Crystal, Case, Functional, Remark, Transition level above valence band of amorphous In2O3 (0/-1) [eV], Transition level above valence band of amorphous In2O3 (-1/-2) [eV]
interstitial O near the a-HfO2/a-In2O3 interface, "1.4 Å into the amorphous In2O3 from interface 1, bonded to 2 In + 1 O at charge +2, bonded to 4 In at charge -2", TASK, one site in one model; a metastable level in HSE06; the glass itself may hold the carrier; not converged with the cell's size; the same calculation in HSE06 missed its lab check, 1.32, 0.43